Q: What does PBE0-D3(BJ)//ωB97X-D3(BJ) give for gaseous MoCl(CO)4⁺ (singlet, cation of: tetracarbonylchloromolybdenum) (remark: a ground state's spin is unsure)?
A: The electronic energy difference (triplet minus singlet) is 0.22 eV.

Task: estimate the ωB97M-V//ωB97X-D3(BJ) result for gaseous PtBr3⁺ (singlet, cation of: platinum tribromide).
Answer: electronic energy difference (triplet minus singlet) 0.15 eV

Task: estimate the ωB97M-V//ωB97X-D3(BJ) result for gaseous Ir(N2)⁻ (singlet, anion of: (dinitrogen)iridium) (remark: a ground state's spin is unsure).
Answer: electronic energy difference (triplet minus singlet) 0.06 eV

Q: What does B2GP-PLYP-D3(BJ)//ωB97X-D3(BJ) give for gaseous SbCl2⁻ (singlet, anion of: antimony dichloride) (remark: a ground state's spin is unsure)?
A: The electronic energy difference (triplet minus singlet) is 0.00 eV.

Task: estimate the ωB97M-V//ωB97X-D3(BJ) result for gaseous OsOF4 (name: tetrafluorooxoosmium).
Answer: electronic energy difference (triplet minus singlet) 0.53 eV

Q: What does r²SCAN-D4//ωB97X-D3(BJ) give for gaseous Rh(OAc)2⁺ (singlet, cation of: bis(acetato)rhodium) (remark: a ground state's spin is unsure)?
A: The electronic energy difference (triplet minus singlet) is -0.13 eV.

Task: estimate the r²SCAN-D4//ωB97X-D3(BJ) result for gaseous Nb(NMe2)4⁻ (singlet, anion of: tetrakis(dimethylamido)niobium) (remark: a ground state's spin is unsure; the ion is at best metastable).
Answer: electronic energy difference (triplet minus singlet) 0.10 eV

Q: What does r²SCAN-D4//ωB97X-D3(BJ) give for gaseous HfFCl (name: chlorofluorohafnium)?
A: The electronic energy difference (triplet minus singlet) is 0.24 eV.

Task: estimate the B2GP-PLYP-D3(BJ)//ωB97X-D3(BJ) result for gaseous PtBr3⁻ (singlet, anion of: platinum tribromide).
Answer: electronic energy difference (triplet minus singlet) 0.46 eV

Q: What does PBE0-D3(BJ)//ωB97X-D3(BJ) give for gaseous AsClBr⁻ (singlet, anion of: bromochloroarsenic) (remark: a ground state's spin is unsure)?
A: The electronic energy difference (triplet minus singlet) is -0.02 eV.

Task: estimate the B2GP-PLYP-D3(BJ)//ωB97X-D3(BJ) result for gaseous Ru(CO)2(PF3) (name: dicarbonyl(trifluorophosphine)ruthenium).
Answer: electronic energy difference (triplet minus singlet) 0.50 eV

Task: estimate the r²SCAN-D4//ωB97X-D3(BJ) result for gaseous Rh(acac)2⁺ (singlet, cation of: bis(acetylacetonato)rhodium) (remark: a ground state's spin is unsure).
Answer: electronic energy difference (triplet minus singlet) -0.16 eV